Computed values

## Pb3Sn3SSe5 in P3m1, neutral tin vacancy (VSn) (site 2 of 3), 36-atom supercell, elemental reference states
PBEsol results
ΔEf: 1.23 eV